First-principles data

metal–ferroelectric–metal stack (P4mm PbZr0.5Ti0.5O3 (001) film, NiAl (001) electrodes with Ni termination, short-circuited), 17 cation planes thick, ending in PbO, ordered alloy, CsCl-type NiAl strained to fit the film, abrupt single-domain model / r²SCAN+rVV10 (remark: not checked against measurements) / out-of-plane electric field in the film (negative if it opposes the polarization): -2.1 MV/cm
wurtzite AlN(0001) sandwiched between short-circuited Ru(0001) electrodes, 8 cation planes thick, hcp Ru strained to fit the film, abrupt single-domain model, with 1/3 N removed for each outermost cation at its top interface, polarized toward the top interface / PBEsol on r²SCAN+rVV10 geometries (remark: not checked against measurements; a band edge may be pinned at the Fermi level) / out-of-plane electric field in the film (negative if it opposes the polarization): -12.6 MV/cm
(001)-oriented polar orthorhombic ZrO2 (space group Pca2_1) between short-circuited (110)-oriented molybdenum electrodes, 8 cation planes thick, bcc Mo strained to fit the film, abrupt single-domain model, polarization counted from cubic fluorite, with 1/2 O removed and 1/2 N added for each outermost cation at its top interface, polarized away from the top interface / r²SCAN+rVV10 (remark: not checked against measurements) / out-of-plane electric field in the film (negative if it opposes the polarization): 0.5 MV/cm
wurtzite-phase Ga0.67Sc0.33N (0001) layer between two grounded Al-terminated NiAl (001) contacts, 8-cation-plane alloy film, zigzag-chain minority-cation order, CsCl-type NiAl strained to match, abrupt contacts, single-domain state / PBEsol on r²SCAN+rVV10 geometries (remark: not checked against measurements) / out-of-plane electric field in the film (negative if it opposes the polarization): 5.1 MV/cm
(001)-oriented polar orthorhombic ZrO2 (space group Pca2_1) between short-circuited (110)-oriented tungsten electrodes, 8 cation planes thick, bcc W strained to fit the film, abrupt single-domain model, polarization counted from cubic fluorite, with 1/2 H added for each outermost cation at its top interface, polarized away from the top interface / r²SCAN+rVV10 (remark: not checked against measurements) / out-of-plane electric field in the film (negative if it opposes the polarization): 2.1 MV/cm
metal–ferroelectric–metal stack (P4mm PbTiO3 (001) film, CoAl (001) electrodes with Co termination, short-circuited), N = 16 cation planes, terminations TiO2 (bottom) and PbO (top), CoAl electrodes, CsCl structure, in-plane lattice set by the film, sharp interfaces, single domain, P away from the top interface / PBEsol on r²SCAN+rVV10 geometries (remark: not checked against measurements; sensitive to spin; carriers spilled into the film in r2SCAN+rVV10, so barriers and fields reflect a pinned band edge, not the interface) / out-of-plane electric field in the film (negative if it opposes the polarization): -2.9 MV/cm
zero-bias junction of FE HfO2(001) (Pca2_1) with N-terminated NbN(111) on both sides, tFE = 8 cation layers, B1-NbN strained to the FE lattice, abrupt monodomain model, P vs. cubic fluorite / PBEsol on r²SCAN+rVV10 geometries (remark: not checked against measurements; an electrode reconstructed) / out-of-plane electric field in the film (negative if it opposes the polarization): 7.7 MV/cm
zero-bias junction of FE Hf0.5Zr0.5O2(001) (Pca2_1) with Ta-terminated TaN(111) on both sides, 8 cation planes thick, ordered alloy, rock-salt TaN strained to fit the film, abrupt single-domain model, polarization counted from cubic fluorite, with 1 O removed for each outermost cation at its top interface, polarized toward the top interface / LDA on r²SCAN+rVV10 geometries (remark: not checked against measurements; an electrode reconstructed) / out-of-plane electric field in the film (negative if it opposes the polarization): -1.8 MV/cm
zero-bias junction of FE ZrO2(001) (Pca2_1) with Ti-terminated TiN(111) on both sides, tFE = 10 cation layers, B1-TiN strained to the FE lattice, abrupt monodomain model, P vs. cubic fluorite / PBEsol on r²SCAN+rVV10 geometries (remark: not checked against measurements; a band edge is near the Fermi level in r2SCAN+rVV10, so carriers may spill into the film) / out-of-plane electric field in the film (negative if it opposes the polarization): -2.4 MV/cm
a shorted capacitor of monoclinic (P21/c) Hf0.5Zr0.5O2 (001) between O-ended RuO2(100) electrodes, 8 cation planes thick, ordered alloy, clamped to the polar phase's lattice, twofold axis a along the polar phase's long axis, rutile RuO2 strained to fit the film, abrupt single-domain model / LDA on r²SCAN+rVV10 geometries (remark: not checked against measurements) / out-of-plane electric field in the film (magnitude): 0.0 MV/cm
shorted capacitor of monoclinic (P21/c) ZrO2 (001) between RuAl(110) electrodes, 8 cation planes thick, clamped to the polar phase's lattice, twofold axis a along the polar phase's long axis, CsCl-type RuAl strained to fit the film, abrupt single-domain model / RPBE on r²SCAN+rVV10 geometries (remark: not checked against measurements) / out-of-plane electric field in the film (magnitude): 0.4 MV/cm
(001)-oriented polar orthorhombic Hf0.5Zr0.5O2 (space group Pca2_1) between short-circuited (110)-oriented molybdenum electrodes, 8 cation planes thick, ordered alloy, bcc Mo strained to fit the film, abrupt single-domain model, polarization counted from cubic fluorite, with 1 O added for each outermost cation at its top interface, polarized away from the top interface / PBEsol on r²SCAN+rVV10 geometries (remark: not checked against measurements) / out-of-plane electric field in the film (negative if it opposes the polarization): -1.9 MV/cm
zero-bias junction of FE ZrO2(001) (Pca2_1) with Zr-terminated ZrB2(0001) on both sides, monodomain ferroelectric 8 cation layers thick, AlB2-phase ZrB2 strained to be commensurate with it, sharp interfaces, zero of polarization at cubic fluorite / r²SCAN+rVV10 (remark: not checked against measurements; the film became distorted at an interface) / out-of-plane electric field in the film (negative if it opposes the polarization): -2.3 MV/cm
wurtzite Al0.67Sc0.33N(0001) sandwiched between short-circuited Ru(0001) electrodes, 8 cation planes thick, ordered alloy with zigzag chains of the rarer cation, hcp Ru strained to fit the film, abrupt single-domain model, with 2/3 N added for each outermost cation at its top interface, polarized toward the top interface / LDA on r²SCAN+rVV10 geometries (remark: not checked against measurements) / out-of-plane electric field in the film (negative if it opposes the polarization): 3.7 MV/cm
zero-bias junction of FE ZrO2(001) (Pca2_1) with V-terminated VN(111) on both sides, tFE = 8 cation layers, B1-VN strained to the FE lattice, abrupt monodomain model, P vs. cubic fluorite / r²SCAN+rVV10 (remark: not checked against measurements; the electrode is strained by up to 5.0%) / out-of-plane electric field in the film (negative if it opposes the polarization): 2.1 MV/cm
Ir(111)/Pca2_1-Hf0.5Zr0.5O2(111)/Ir(111) junction in short circuit, 6 cation planes thick, ordered alloy, fcc Ir strained to fit the film, abrupt single-domain model, polarization counted from cubic fluorite, with 1/2 N added for each outermost cation at its top interface, polarized toward the top interface / LDA on r²SCAN+rVV10 geometries (remark: not checked against measurements) / out-of-plane electric field in the film (negative if it opposes the polarization): 1.0 MV/cm
wurtzite Al0.67Sc0.33N(0001) thin-film capacitor with its top and bottom Pt(111) electrodes shorted together, 8 cation planes thick, ordered alloy with zigzag chains of the rarer cation, fcc Pt strained to fit the film, single domain, with In in place of all the outermost cations at its top interface, polarized away from the top interface / RPBE on r²SCAN+rVV10 geometries (remark: not checked against measurements; an interface reacted) / out-of-plane electric field in the film (negative if it opposes the polarization): -2.4 MV/cm
V(111)/Pca2_1-ZrO2(111)/V(111) junction in short circuit, ferroelectric thickness 6 cation layers, mismatch strain applied to the bcc V metal, abrupt junctions, one domain, P referred to centrosymmetric cubic fluorite / LDA on r²SCAN+rVV10 geometries (remark: not checked against measurements; an electrode reconstructed) / out-of-plane electric field in the film (negative if it opposes the polarization): 0.9 MV/cm
wurtzite-structured Al0.86B0.14N(0001) thin film with nitrogen-terminated MoN(0001) top and bottom electrodes shorted together, 8-cation-plane alloy film, zigzag-chain minority-cation order, NiAs-type MoN strained to match, abrupt contacts, single-domain state / LDA on r²SCAN+rVV10 geometries (remark: not checked against measurements; the electrode is strained by up to 6.4%; an electrode reconstructed; sensitive to spin) / out-of-plane electric field in the film (negative if it opposes the polarization): -8.0 MV/cm
metal-ferroelectric-metal stack of (001)-oriented Pca2_1 Hf0.5Zr0.5O2 and Si-terminated CoSi2(001) at zero bias, cation-ordered alloy, 8 cation planes thick, fluorite-structured CoSi2 coherently strained to the film, sharp interfaces, no domain walls, polarization with respect to cubic fluorite / self-consistent HSE06 on r²SCAN+rVV10 geometries (remark: not checked against measurements; the electrode is strained by up to 5.1%; a hybrid is unreliable in the metal) / out-of-plane electric field in the film (negative if it opposes the polarization): -0.3 MV/cm
a shorted capacitor of polar (Pca21) Hf0.5Zr0.5O2 (001) between Ti-ended TiC(111) electrodes, 8 cation planes thick, ordered alloy, rock-salt TiC strained to fit the film, abrupt single-domain model, polarization counted from cubic fluorite / r²SCAN+rVV10 (remark: not checked against measurements; the film became distorted at an interface) / out-of-plane electric field in the film (negative if it opposes the polarization): -2.7 MV/cm
wurtzite-phase Al0.67Sc0.33N (0001) layer between two grounded Ti-terminated TiN (111) contacts, 8 cation monolayers, minority cation in zigzag chains, rock-salt TiN adapted to the film's in-plane lattice, sharp single-domain model, top contact with its interfacial metal plane replaced by Pt, polarization pointing from the top interface toward the bottom / LDA on r²SCAN+rVV10 geometries (remark: not checked against measurements; the electrode is strained by up to 5.6%; an electrode reconstructed) / out-of-plane electric field in the film (negative if it opposes the polarization): -0.2 MV/cm
(001)-oriented polar orthorhombic Hf0.5Zr0.5O2 (space group Pca2_1) between short-circuited (111)-oriented palladium electrodes, 8-cation-layer film, cation-ordered, fcc Pd electrodes strained to the film's lattice, monodomain, sharp interfaces, polarization referenced to the cubic fluorite phase / LDA on r²SCAN+rVV10 geometries (remark: not checked against measurements; the electrode is strained by up to 5.4%) / out-of-plane electric field in the film (negative if it opposes the polarization): 3.5 MV/cm
metal-ferroelectric-metal stack of (001)-oriented Pca2_1 Hf0.5Zr0.5O2 and Si-terminated WSi2(001) at zero bias, 8 cation planes thick, ordered alloy, tetragonal WSi2 strained to fit the film, abrupt single-domain model, polarization counted from cubic fluorite / RPBE on r²SCAN+rVV10 geometries (remark: not checked against measurements) / out-of-plane electric field in the film (negative if it opposes the polarization): 5.0 MV/cm